DFT-HSE06 run on orthorhombic NiInO3 (nickel indium oxide) (space group Pnma) finished: net magnetic moment = 0.0 μB/atom
DFT-r2SCAN run on triclinic PbCuF6 (lead copper fluoride) (space group P-1) finished: net magnetic moment = 0.1 μB/atom
DFT-r2SCAN run on tetragonal FeSbO4 (space group I41md), (1 0 0) facet finished: surface energy = 1.1 J/m2
DFT-r2SCAN run on orthorhombic TiSn7O16 (titanium tin oxide) (space group Immm) finished: bulk modulus = 210 GPa
DFT-r2SCAN run on orthorhombic W2CoB2 (tungsten cobalt boride) (space group Immm) finished: bulk modulus = 359 GPa
DFT-r2SCAN run on rhombohedral Mn6Co6Ga3Ge (manganese cobalt gallium germanide) (space group R3m), (0001) facet finished: surface energy = 2.0 J/m2
DFT-r2SCAN run on CuCdAlS3 (space group C2221) finished: formation energy = -0.9 eV/atom
r2SCAN+U run on monoclinic V2MnAg2SrO8 (space group C2/c) finished: density = 5.18 g/cm³, energy above competing phases = 23 meV/atom